Crystal, System, Functional, Remark, Gallium-71 quadrupolar coupling C_Q [MHz], EFG asymmetry parameter η
"a-InGaZnO4 (low density, 5.53 g/cc)", "Ga atom (bonded to 4 O; 2.42 Å from the defect) at an O vacancy holding two H (charge +2; as one H on metal and a hydroxyl; the missing O was bonded to 2 In and 1 Zn; nearest metals In at 2.1 Å, In at 2.1 Å, Zn at 2.6 Å, Zn at 3.6 Å and Zn at 3.6 Å)", r²SCAN, such values missed their lab check; a learned potential made the glass, -22.8, 0.84